HSE06 ΔSCF on r²SCAN+rVV10 geometries gives an F atom (bonded to C; F-C 1.37 Å; one of 3 alike) of intact adsorbed hexafluoroacetylacetone (enol) on fluorinated monoclinic HfO2(001), with 7.6 bridging F per nm² (coverage 0.95 per nm²) (remark: its lab check passed, but had no case like this; one of several forms of this termination; the surface is metastable, as it has a lower form; at best metastable, as a reacted form is lower) a binding energy Eb of the fluorine 1s level with respect to the vacuum level of the surface without adsorbates (calibrated to one measured line) of 693.02 eV.